First-principles data

We ran HSE06+D3(BJ) on ordered Al$_{0.5}$Ga$_{0.5}$S (#8) and found that its calculated smallest direct gap is 2.656 eV, its hole mass (harmonic mean over directions) is 0.985 m_e, its shear modulus (Hill average) is 20.28 GPa, its Young's modulus (Hill average) is 51.04 GPa and its Poisson's ratio (Hill average) is 0.259.
When fluorite-type Sn$_2$Pt (biaxial ε$_∥$ = +1.2%, (110) plane) is calculated with DFT (r2SCAN) (remark: without LO-TO splitting), the top optical phonon is 143 cm⁻¹.
When Sc3Pt2Mg (P4/mmm) is calculated with MACE-MPA-0 (machine-learned potential), the lowest optical phonon at the zone centre (negative if imaginary) is 59.20 cm⁻¹.
When Mo$_3$Ta$_2$Nb (#35) is calculated with r2SCAN+SOC, the density of states within about 0.2 eV of the Fermi level is 0.739 states/eV per atom.
When MgCdCaSi$_2$ (#119) is calculated with MS-PBEl, the volume is 21.6 Å³ per atom.
When GaSrPO (#156) is calculated with TM, the volume is 19.4 Å³ per atom.
When RuCoSrGe$_2$ (#119) is calculated with DFT-PBEsol, the resistivity times mean free path, ρλ (in the basal plane) is 22.69 10⁻¹⁶ Ω m², the resistivity times mean free path, ρλ (along c) is 12.07 10⁻¹⁶ Ω m², the Poisson's ratio (Hill average) is 0.238, the longitudinal speed of sound in a polycrystal is 4.808 km/s, the transverse speed of sound in a polycrystal is 2.820 km/s and the elastic Debye temperature is 356.1 K.
We ran DFT-PBEsol on YZn3InO6 (R3m) and found that its elastic constant C13 is 80.16 GPa, its elastic constant C33 is 185.2 GPa, its elastic constant C44 is 36.05 GPa, its Poisson's ratio (Hill average) is 0.357, its longitudinal speed of sound in a polycrystal is 5.565 km/s and its transverse speed of sound in a polycrystal is 2.624 km/s.
When Ba$_4$PoTe$_3$ (#221) (biaxial ε$_∥$ = +2.4%, (001) plane) is calculated with r2SCAN+D4, the energy relative to the unstrained cell is 11.67 meV/atom and the mean in-plane stress, positive in tension is 1.648 GPa.
When RuCuCaGe$_2$ (#119) is calculated with PET-OMat-S (machine-learned potential) (remark: without LO-TO splitting), the top optical phonon is 246 cm⁻¹.
When CuZnSi (#216) (with the lattice vectors of AuCuSi) is calculated with DFT (LDA), the density of states within about 0.2 eV of the Fermi level is 0.306 states/eV per atom and the mean Fermi velocity is 10.53 10⁵ m/s.
We ran r2SCAN+D3(BJ) on Mg2In2S3Te2 (P-3m1) and found that its volume is 26.0 Å³ per atom.
We ran RPA@r2SCAN on BaRuCdH6 (Cm) and found that its energy of formation is -0.25 eV per atom.
When SnNiAg (#131) is calculated with PET-OMat-S (machine-learned potential), the bulk modulus is 96 GPa.
When NbOsSb (F-43m) is calculated with DFT (r2SCAN), the calculated band gap is 0.49 eV.
When ordered Ga$_{0.5}$Al$_{0.5}$N (#160) (P = 2 GPa) is calculated with DD-r2SCANH, the calculated band gap is 4.71 eV.
We ran DFT (r2SCAN) on TaC$_2$ (#191) and found that its volume is 9.2 Å³ per atom.
We ran DFT-PBEsol on Al$_3$Cu (#59) and found that its density of states within about 0.2 eV of the Fermi level is 0.305 states/eV per atom.
When CaC$_2$-II (#15) is calculated with hybrid DFT (HSE06), the calculated smallest direct gap is 4.027 eV.
We ran rVV10 on MoTiS$_4$ (#160) ([1-100] axis strained uniaxially by -2.4%) (remark: without LO-TO splitting) and found that its top optical phonon is 428 cm⁻¹.
When ordered Ba$_{0.25}$Sr$_{0.75}$C$_2$ (#5) is calculated with hybrid DFT (HSE06), the calculated band gap is 3.63 eV.
We ran DFT (LDA) on Co$_2$TaTiGe$_2$ (#99) (with the lattice vectors of TiTaV$_2$Ge$_2$) and found that its calculated band gap is 0.00 eV.
When Ba2SiS4 (Ama2) is calculated with PET-OMAD-S (machine-learned potential), the bulk modulus is 33 GPa.
When AuPd$_3$Ca$_2$ (#166) is calculated with vdW-DF-C09, the energy of formation is -0.75 eV per atom.